According to GGA-PBE, ordered Hf0.5Ti0.5O2 (P2_1) (ε_[100] = +1%, uniaxial) has a calculated band gap of 2.5 eV. Experimentally, Hf0.5Ti0.5O2 (orthorhombic, Pbcn) has an optical gap of 3.42 eV (film, as deposited, indirect allowed transition, XPS Hf:Ti 0.48:0.52, optical absorption).